## GaN, (P(N)–P(N)) defect complex, charge 0, Cs symmetry, local vibrational mode: the 2nd highest of 4, in a phonon gap
PBEsol at r2SCAN's lattice results
remark: its lab check passed, but had no case like this
ν_harm: 470 cm^-1

## α-cristobalite SiO2(101) slab with 4.9 single Si–OH groups per square nanometer of surface, reaction O-AsCl2* + H2O → O-AsCl(OH)* + HCl (co-reactant's ligand exchange; following O-H* + AsCl3 → O-AsCl2* + HCl; the grafted As is bonded to one O of the surface), 1.63 nm² cell
transition-state theory on HSE06-D3(BJ)//r2SCAN+rVV10 with a ωB97M-V cluster correction results
remark: r2SCAN+rVV10 missed its lab check on barriers; a higher saddle may lie on the way
base-10 log of the elementary-step rate constant, in s⁻¹, from the adsorbed initial state at 300 °C: 3.7
base-10 log of the elementary-step rate constant, in s⁻¹, from the adsorbed initial state at 400 °C: 5.0

## GeO2 glass, reaction Ge-O + HCl → Ge-Cl + H-O of one molecule with one Ge-O bond, lowest found in a search over such bonds
r2SCAN+rVV10 results
remark: this method missed its lab check on reaction energies; a learned potential made the glass; the attacked bond doesn't fully break
net reaction energy E_rxn (reference: molecule in vacuum and empty glass matrix, negative values favorable): -1.00 eV

## adsorbate-free (111) surface of CoSi2 with Si/Co/Si as its top three atomic layers, Cl atom (in Cl3Nb; bonded to Nb, and to Si of the surface; one of 2 alike) of reacted NbCl5 (split into Cl3Nb (on Co and Si) and 2 × Cl (on Si)), coverage 0.91 per nm²
PBEsol ΔSCF on r2SCAN+rVV10 geometries results
remark: not checked against measurements; other products may be lower
ΔE_B(Cl 2p3/2) + Φ(adsorbate-free surface), relative to the average over 5 Cl bonded to Nb in gaseous NbCl5: -2.07 eV